NaCl-type AlN with titanium substituting for 8.33% of the cations and carbon for 8.33% of the anions, fully relaxed Al₄₄Ti₄C₄N₄₄ supercell, one special quasi-random structure
functional: GGA-PBEsol
remark: the same calculation in r2SCAN+rVV10 missed its lab check
energy relative to the wurtzite-type (B4) structure: 156.0 meV per formula unit

ZrB₂ (zirconium diboride) (space group P6/mmm, no. 191), Ca diffusing by the vacancy mechanism, substituting for Zr, as a complex with a vacant Zr site
functional: optB86b-vdW on r2SCAN geometries
remark: the same calculation in r2SCAN missed its lab check; may not be converged with the cell's size
extrinsic diffusion activation energy (fixed vacancy concentration): 5.94 eV